Computed values

formula	symmetry	method	effective mass mn* for electrons 5° away from [1−10] [m₀]	conduction-band effective mass at 6° from the normal to the (001) plane [m₀]	effective mass mn* for electrons 6° away from [110] [m₀]
NH4AgMoSe4	P1, #1	r²SCAN+rVV10	1.8	2.3	2.7